DFT results

Calculations on a N substitutional on O neighboring a vacancy on the O sublattice (NO–VO) in α-Al$_2$O$_3$ (charge 0, C1 symmetry, local vibrational mode: the only one) with PBEsol at r2SCAN's lattice (remark: its lab check passed, but had no case like this) yield a harmonic wavenumber ν̃ of 912 cm^-1.
With HSE06 on r2SCAN+rVV10 geometries, we obtain for zb-AlN:Sr,Zr with Sr on 4.17% and Zr on 4.17% of cation sites (unstressed, disorder represented by a single Al$_{44}$Sr$_2$Zr$_2$N$_{48}$ quasirandom cell) (remark: not checked against measurements) an energy relative to the wurtzite phase of 78.8 meV per formula unit.
With ωB97X-D3(BJ), we obtain for the gas-phase oxidative addition Rh(MeCp) + PH3 → RhH(MeCp)(PH2) a partial charge on the product's rhodium atom (Hirshfeld scheme) of 0.20 e.
With r²SCAN, we obtain for a Mg substitutional on Zr (MgZr) in monoclinic ZrO$_2$ (space group #14) (charge 0, C1 symmetry, atom: the defect's Mg, with 7 O as neighbours) a highest single-atom vibrational wavenumber with all other atoms frozen of 382 cm^-1, an Einstein-oscillator wavenumber ν̃_E for one atom vibrating along its second-stiffest axis in an otherwise rigid lattice of 270 cm^-1 and a lowest vibrational wavenumber from the single-atom partial Hessian (all other atoms frozen) of 259 cm^-1.
Calculations on the MoSi$_2$(110)/w-AlN(0001)/MoSi$_2$(110) heterostructure under short-circuit boundary conditions (8 cation planes thick, tetragonal MoSi2 strained to fit the film, abrupt single-domain model, polarized from bottom to top, with one N vacancy in the outermost layer at the top interface, one per 75 Å², neutral cell) with r2SCAN+rVV10 (remark: not checked against measurements; an electrode reconstructed) yield an uncorrected energy cost of creating a vacancy, taking N$_2$ at 0 K as the reference state of 3.81 eV, an electrons transferred from defect to bottom-electrode atoms (Bader) of -0.02 and a Bader electron transfer from the defect to the top electrode atoms of 0.06.
Calculations on the reaction O-Ta(NMe2)4* + O3 → O-Ta(NMe2)3(NMeCH2-OOOH)* (oxidant's insertion; following O-H* + Ta(NMe2)5 → O-Ta(NMe2)4* + HNMe2; the grafted Ta is bonded to one O of the surface) on alpha-cristobalite SiO$_2$ (101) surface, single silanol coverage 4.9 /nm² (1.63 nm² simulation cell) with transition-state theory on HSE06-D3(BJ)//r2SCAN+rVV10 (remark: not checked against measurements; a higher saddle may lie on the way; a spin crossing wasn't calculated; an electron probably moves on adsorption; one determinant describes ozone poorly; the surface has already gained unpaired spins) yield a log10 k (s⁻¹) for barrier crossing from the adsorbed state, 100 °C of 2.2, a log10 k (s⁻¹) for barrier crossing from the adsorbed state, 200 °C of 4.2, a log10 k (s⁻¹) for barrier crossing from the adsorbed state, 300 °C of 5.5 and a log10 k (s⁻¹) for barrier crossing from the adsorbed state, 400 °C of 6.5.
Calculations on the aqueous cleavage of the Ti-O bond of Ti(OH)3-OTi(OH)3 (a cluster model of TiO2) by HF (2 further explicit waters, etchant at 1 mol/L, a path on which the metal first binds the new group) with ωB97M-V/SMD//B3LYP-D4 (remark: this method missed its lab check; the change with temperature is unreliable; the metal has fewer neighbors than in many solids, so may react far more easily than its film; the metal may hold too few waters; ωB97M-V's barriers on metals are below measured ones; forms with a further bridge, which can be much lower, were left out) yield a Gibbs free energy barrier at 80 °C (largest rise from the reactants or any preceding minimum) of 55.0 kJ mol⁻¹ and a log10(k$_{Eyring}$/s⁻¹) per bond at 80 °C with 1 mol/L etchant of 4.7.
Calculations on a Ga atom (bonded to 5 O; to 4 O without the defect; 2.55 Å from the defect) at interstitial H (charge -1; as a hydroxyl; nearest metals Zn at 2.4 Å, Zn at 2.5 Å, Ga at 2.6 Å, Ga at 2.8 Å and Zn at 3.0 Å) in a-Ga-Zn-O (cation ratio Ga:Zn = 1:1) with r²SCAN (remark: not checked against measurements; a learned potential made the glass; metals trap two of the electrons; includes a lasting rearrangement of the glass; without the cell's charged background, about 0.2 eV higher per unit of positive charge; with the core hole its sign may differ) yield an initial-state contribution to the Ga 1s binding energy shift from the average over Ga atoms in the defect-free film of 0.06 eV and an initial-state contribution to the Ga 1s binding energy shift, referenced to the same atom with no defect present of -0.15 eV.
With LAK on r2SCAN geometries, we obtain for an O atom (bonded to 4 Zn; 3.33 Å from the defect) at an O vacancy (charge +2; the missing O was bonded to 4 Zn; nearest metals Zn at 2.0 Å, Zn at 2.1 Å, Zn at 2.3 Å, Zn at 2.5 Å and Zn at 3.3 Å) in amorphous In-Zn oxide (In:Zn = 1:5) (remark: such values missed their lab check; a learned potential made the glass; includes a lasting rearrangement of the glass; the sign means little, as η is near 1) a ¹⁷O QCC (C_Q) of 2.87 MHz.
With r²SCAN, we obtain for a C substitutional on O neighboring a N substitutional on O (CO–NO) in ordered Hf$_{0.5}$Zr$_{0.5}$O$_2$ (space group #7) (polar orthorhombic phase, Hf and Zr in alternate (001) planes, charge +3, at a 4-fold site of O and a 3-fold site of O, C1 symmetry, local vibrational mode: the highest of 3, shared by the defect's C and N) (remark: its lab check passed, but had no case like this; the structure may be metastable in r2SCAN) a harmonic wavenumber ν̃ of 1418 cm^-1, a harmonic vibrational frequency with the defect's ¹⁴N replaced by ¹⁵N of 1397 cm^-1 and an ω$_{harm}$ (¹²C → ¹³C at the defect's C) of 1388 cm^-1.
With PBEsol ΔSCF on HSE06 geometries, we obtain for an added F atom (bonded to 1 Al at 1.73 Å and 1 In at 2.30 Å with an angle of 117°; 2.3 Å into the amorphous Al2O3 from the interface) at an O vacancy with added F (charge +1; 2.3 Å into the amorphous Al2O3 from the interface) in a stack of amorphous Al$_2$O$_3$ film on amorphous InGaZnO$_4$ (remark: atoms' shifts narrowly missed their lab check; one small model of the interface) a core-level F 1s binding energy (on a scale that puts the mean O 1s line of the amorphous Al2O3 at 531 eV, calibrated to one measured line of each element) of 685.82 eV.
With r²SCAN, we obtain for a Re substitutional on Ga (ReGa) in ordered Ga$_{0.125}$Al$_{0.875}$N (space group #8) (ordered alloy) a rhenium Bader net charge at a total defect charge of +4 of 2.40 e, a rhenium Bader net charge at a total defect charge of +3 of 2.19 e, a rhenium Bader net charge at a total defect charge of +2 of 1.95 e, a rhenium Bader net charge at a total defect charge of +1 of 1.62 e, a rhenium Bader net charge at a total defect charge of 0 of 1.23 e and a rhenium Bader net charge at a total defect charge of -1 of 0.90 e.